DFT results

compound, symmetry, theory, result
U6Fe16Si7, "Fm-3m, cubic", r2SCAN, magnitude of the U spin magnetic moment with spin-orbit coupling 1.94 μ_B; magnitude of the Fe spin magnetic moment with spin-orbit coupling 2.37 μ_B; total spin mag. moment incl. SO coupling 20.93 μB per formula unit
CuUBr6, "C2, monoclinic", r²SCAN+rVV10, magnitude of the U spin magnetic moment with spin-orbit coupling 1.13 μ_B; total spin mag. moment incl. SO coupling 0.94 μB per formula unit